Calculated properties

r2SCAN+rVV10 on rescaled r2SCAN geometries predicts that interstitial B in ZrN (Fm-3m) (B takes a site of N and pushes that atom out, under 1 bar each of B2H6 and H2, if no compound forms) (remark: not checked against measurements) has a log10 of the boron solubility (atoms per host atom) at 100 °C of -40.8, a log10 of the boron solubility (atoms per host atom) at 400 °C of -20.1 and a log10 of the boron solubility (atoms per host atom) at 800 °C of -10.4. DFT (r2SCAN) predicts that an In atom (bonded to 6 O; 2.52 Å from the defect) at an O vacancy holding two H (charge +2; as one H on metal and a hydroxyl; the missing O was bonded to 2 In and 2 Ga; nearest metals Ga at 2.0 Å, In at 2.3 Å, Ga at 2.3 Å, In at 3.0 Å and In at 3.3 Å) in amorphous ternary oxide containing indium and gallium in a mole ratio of 1 to 1 (remark: not checked against measurements; a learned potential made the glass; without the cell's charged background, about 0.2 eV higher per unit of positive charge; with the core hole its sign may differ) has an initial-state In 1s core-level binding energy shift relative to the In average in the defect-free film of -0.38 eV and an initial-state chemical shift of the In 1s XPS binding energy from the same atom's defect-free value of 0.43 eV. HISS predicts that a Ga dangling bond (backed by three As) with added OH near the interface of HfO2 on GaAs(110) (0.9 Å into the GaAs from interface 2, the lower (110) face of GaAs against HfO2) (remark: one site in one model; the site was built around H, so may be tight; a lower structure may be missing; the passivant also bonds to other atoms; not checked against measurements) has a passivation reaction energy (exothermic negative), exchanging atoms with O2 and H2 gas molecules, Fermi level at mid-gap of GaAs of -3.81 eV and a passivation energy E_pass (H2O in, 1/2 H2 out, negative = exothermic) at midgap Fermi level of GaAs of -1.05 eV. r2SCAN+rVV10//rev-vdW-DF2 gives the reaction N(CH3)2* → CH3NCH2* + H* on Al-terminated Al3Ti(110) precovered with 11.4 C per nm² (1.4 nm² cell) (remark: not checked against measurements; the surface itself rearranges; an adsorbed state may be short-lived; may include a further rebuilding of the surface) a reaction energy relative to isolated adsorbed species, without coadsorbate interactions of 0.35 eV. HSE06 ΔSCF gives a Ga atom (bonded to 3 O at 1.92 to 2.08 Å and 1 Sb at 2.69 Å; at the interface) in a stack of Al2O3 on gallium-terminated (001) GaSb (remark: atoms' shifts narrowly missed their lab check; one small model of the interface) a Ga 2p binding energy shift relative to the average inside the GaSb layer of 1.10 eV. optB88-vdW//rev-vdW-DF2 gives atomic I adsorbed on Ni/Si-terminated NiSi(111) precovered with 1.9 acac per nm² (1.54 nm² cell, acac: acetylacetonate) (remark: the same calculation in rev-vdW-DF2 missed its lab check on clean surfaces) a ΔE_ads (negative for stable adsorption) of -2.80 eV. RPBE//r2SCAN+rVV10 predicts that the removal of one surface atom as SiCl(g) on 4H-SiC(0001) surface with every top-layer Si capped by one H, after 3.1 H per nm² are exchanged for Cl (in-plane supercell area: 0.98 nm2) (remark: not checked against measurements; an upper bound; on the hexagonally stacked one of this polytype's two terraces) has an E_removal (easiest site found, any ligands from the surface) of 8.16 eV. one-shot HSE06 on r2SCAN+rVV10 orbitals and geometries gives a slab model of the monoclinic Hf0.5Zr0.5O2 (011) surface (P21/c, free-standing, 8 cation layers) (alternating Hf and Zr planes, 1 × (2 N substituted for 3 O) per 38 Å² cell on each surface) (remark: this method missed its lab check; the k-mesh can miss a band edge) a bulk-referenced ionization potential on the side with the higher vacuum level of 6.09 eV and an IP (bulk VBM, lower-vacuum-level side) of 6.05 eV. HISS predicts that interstitial H in zinc-blende ZnSe (F-43m) (net spin 1 μB at charge 0 and 0 μB at charge -1) (remark: one charge is never the lowest (negative U); one vibration describes it poorly; from an extrapolated curve; such barriers missed their lab check, and real ones can be far lower) has a ΔEb for hole capture, q = -1 (classical, from potential energy curves along the configuration coordinate) of 0.14 eV. HSE06 (partly with r2SCAN force constants) + T-matrix gives a substitutional Co impurity at the In site in indium gallium zinc oxide (R3m) (ordered model, q = +1, S = 1/2) (remark: not checked against measurements; the defect's scattering is probably a little low; a charged defect's resonance can depend on the cell's size; leaves out scattering by the defect's spin or reorientation; the change in the bonds probably reaches beyond the atoms calculated; the real, disordered material conducts heat much less well) a first (lowest) phonon-scattering resonance frequency, from phase shifts, whether sharp or broad of 2.7 THz. HSE06 on r2SCAN geometries gives a Ga atom (bonded to 4 O; 3.11 Å from the defect) at interstitial H (charge +1; as a hydroxyl; nearest metals Ga at 2.3 Å, Zn at 2.4 Å, Zn at 2.4 Å, Ga at 2.7 Å and Ga at 3.0 Å) in a-In–Ga–Zn–O with cation ratio In:Ga:Zn = 1:4:1 (remark: such values missed their lab check; a learned potential made the glass) a quadrupole interaction constant C_Q of the ⁷¹Ga nucleus of -13.0 MHz. PBE0-D3(BJ) on r2SCAN+rVV10 geometries gives one Ne atom in Ga2O3 in non-crystalline form (most stable location in one simulation box, center-to-nearest-atom distance in undisturbed glass: 2.72 Å, shortest contact: Ne···O 2.78 Å) (remark: not checked against measurements; a learned potential made the glass) a solution energy (relative to the free gas, negative if bound) of 0.04 eV. optB88-vdW//rev-vdW-DF2 gives the reaction Al(iPr-amd)I* → Al(iPr-amd)* + I* on Al-terminated NiAl(100) (iPr-amd: N,N'-diisopropylacetamidinate) (remark: this method puts whole depositions too far uphill) a reaction energy relative to isolated adsorbed species, without coadsorbate interactions of -0.13 eV. DFT (r2SCAN) gives an O atom (neighbours Zn at 1.96 Å (which has 4 O), In at 2.11 Å (5 O), In at 2.17 Å (4 O), In at 2.37 Å (6 O); 2.52 Å from the defect) at an O vacancy (charge +2; the missing O was bonded to 4 In; nearest metals In at 2.2 Å, In at 2.3 Å, In at 2.4 Å, In at 2.8 Å and Zn at 3.2 Å) in amorphous ternary oxide containing indium and zinc in a mole ratio of 1 to 1 (remark: not checked against measurements; a learned potential made the glass; without the cell's charged background, about 0.2 eV higher per unit of positive charge; with the core hole its sign may differ) an initial-state O 1s core-level binding energy shift relative to the O average in the defect-free film of 1.08 eV and an initial-state chemical shift of the O 1s XPS binding energy from the same atom's defect-free value of 0.60 eV. TASK predicts that a near-interface O interstitial at Al2O3 on GaN(0001) (2.9 Å into a-Al2O3, interface 2 = N-face (000-1) GaN in contact with Al2O3, 2 Al + 1 O bonding in the 0 charge state, 4 Al bonding in the -2 charge state) (remark: one site in one model; a metastable level in HSE06; its depth differs with its charge; the same calculation in HSE06 missed its lab check) has a thermodynamic charge-state transition energy (0/-1) from the valence band top of GaN of 0.00 eV and a thermodynamic charge-state transition energy (-1/-2) from the valence band top of GaN of 0.18 eV. transition-state theory on rev-vdW-DF2//r2SCAN+rVV10 predicts that the reaction Ga-O-H* + ZnEt2 → Ga-O-ZnEt* + C2H6 (next cycle's ligand exchange; following O-H* + GaMe3 → O-GaMe2* + CH4 and then O-GaMe2* + H2O → O-GaMe(OH)* + CH4 and then O-GaMe(OH)* + H2O → O-Ga(OH)2* + CH4; the grafted Ga is bonded to one O and one OH of the surface) on α-cristobalite SiO2(101) slab with 4.9 single Si–OH groups per square nanometer of surface (computational cell spanning 1.63 nm^2) (remark: r2SCAN+rVV10 missed its lab check on barriers; the starting surface has a lower form) has a log_10 r for barrier crossing from the gas phase (r in s⁻¹ per unoccupied site, p = 1 Torr, T = 100 °C) of -2.7, a log_10 r for barrier crossing from the gas phase (r in s⁻¹ per unoccupied site, p = 1 Torr, T = 200 °C) of -2.1, a log_10 r for barrier crossing from the gas phase (r in s⁻¹ per unoccupied site, p = 1 Torr, T = 300 °C) of -1.6, a log_10 r for barrier crossing from the gas phase (r in s⁻¹ per unoccupied site, p = 1 Torr, T = 400 °C) of -1.3, a log10 k for the surface reaction of the adsorbed reactant (k in s⁻¹, 100 °C) of 3.1 and a log10 k for the surface reaction of the adsorbed reactant (k in s⁻¹, 200 °C) of 5.2.